Ba$_{3}$La$_{2}$GeS$_{4}$ (Cm)
functional: r2SCAN meta-GGA
volume: 31 Å³ per atom

LaAcB4C2 (R-3m)
functional: r2SCAN meta-GGA
magnetic moment: 0.0 μB per atom

PaOI$_{3}$ (Pnma), (100)-oriented surface
functional: r2SCAN+rVV10
surface energy: 0.1 J/m²

InAsSe$_{3}$ (Cmc2$_{1}$)
functional: rev-vdW-DF2
density: 5.69 g/cm³
energy above competing phases: -6 meV/atom

Ni$_{2}$ZrSb (Fm$\bar{3}$m)
functional: r2SCAN meta-GGA
bulk modulus: 161 GPa

Ge2As2Te5 (P63mc)
functional: rev-vdW-DF2
density: 6.11 g/cm³
energy above competing phases: 6 meV/atom
states at Fermi level: 0.06 per eV per atom
experimental value: Ge2As2Te5 (trigonal, P-3m1): density 6.3 g/cm³ (X-ray density)

Zr$_{2}$SnO$_{5}$ (P2$_{1}$/c)
functional: r2SCANh
calculated band gap: 3.2 eV

Ti$_{2}$MoTe$_{2}$S$_{4}$ (R$\bar{3}$m), (0001)-oriented surface
functional: r2SCAN+rVV10
work function: 5.9 eV

Ta$_{7}$Se$_{2}$S (C2/m)
functional: r2SCAN+rVV10
formation energy: -0.5 eV per atom

Gd16ScAl15O47 (P1)
functional: r2SCAN meta-GGA
shear modulus: 117 GPa
Young's modulus: 292 GPa

KBa$_{3}$(CN$_{2}$)(N$_{3}$)F$_{4}$ (Cmme), (001)-oriented surface
functional: DD-RSH-CAM, as a correction to r2SCAN+rVV10
ionisation energy by DD-RSH-CAM: 3.82 eV
electron affinity by DD-RSH-CAM: -2.55 eV

Ta$_{3}$PdGa$_{2}$C (Fd$\bar{3}$m)
functional: r2SCAN meta-GGA
bulk modulus: 218 GPa

LiOH·H2O (Ama2), (001) surface
functional: r2SCAN+rVV10
surface energy: 0.5 J/m²

K5Bi4SbS10 (R-3m)
functional: r2SCAN+rVV10
formation energy: -0.9 eV per atom

Cs$_{2}$Na$_{2}$PbSi$_{11}$As$_{10}$P$_{2}$ (Pm), (001)-oriented surface
functional: r2SCAN meta-GGA
remark: may be polar
surface energy: 0.3 J/m²

Ni8In4MoTe8 (P63/mmc), (10-10) surface
functional: r2SCAN+rVV10
surface energy: 0.9 J/m²